| formula | system | theory | remark | mean reaction energy between zero coverage and this coverage [eV] | interval-averaged reaction energy (coverage from 1.6/nm² to the current coverage) [eV] |
|---|---|---|---|---|---|
| Ge(100)-(2×1), with one H on each dimer atom, after adsorbing 3.1 O per nm² | reaction 1/2 O2(g) → O(surface), 1.28 nm² cell | RPBE//r²SCAN+rVV10 | r2SCAN+rVV10 missed its lab check on metals; a rebuilt layer, which a real surface needn't reach | -2.36 | -2.48 |